compound  space group  case  theory  remark  result
m-hafnia  -  substitutional silicon on the hafnium site complexed with lithium at an interstitial site, charge +1  r2SCAN  such values missed their lab check  initial-state O 1s BE shift vs. pristine bulk (one atom at 1.5 Å from the defect center, lower-valued of 2 distinct environments there) 0.45 eV; initial-state O 1s core-level shift (CLS, binding-energy scale) from pristine bulk for one atom in the shell 1.5 Å from the defect center, higher in value of the shell's 2 site classes 0.53 eV; initial-state chemical shift of the oxygen 1s binding energy for one atom 2.0 Å from the centre of the defect, referenced to the perfect lattice -0.24 eV; initial-state chemical shift of the oxygen 1s binding energy for one atom 2.5 Å from the centre of the defect, referenced to the perfect lattice 0.46 eV; O 1s EB(defective) − EB(pristine), initial state only, single atom, 3rd highest value of 3 kinds of site at 2.7 Å from the defect centre -0.55 eV; initial-state O 1s core-level binding energy shift relative to the pristine crystal for an atom 2.7 Å from the defect center (2nd highest value among 3 inequivalent site types at that distance) 0.45 eV
hexagonal lanthana  P-3m1  substitutional silicon on the lanthanum site complexed with substitutional strontium on the lanthanum site, charge 0  r2SCAN  such values missed their lab check  initial-state chemical shift of the oxygen 1s binding energy for one atom 4.3 Å from the centre of the defect, referenced to the perfect lattice -0.12 eV; O 1s core-electron binding energy shift ΔCEBE referenced to defect-free bulk (initial-state model, mean of 2 atoms at a distance of 4.4 Å from the defect centre) -0.35 eV; initial-state chemical shift of the oxygen 1s binding energy for one atom 4.8 Å from the centre of the defect, referenced to the perfect lattice 0.04 eV; initial-state chemical shift of the oxygen 1s binding energy for one atom 5.3 Å from the centre of the defect, referenced to the perfect lattice -0.33 eV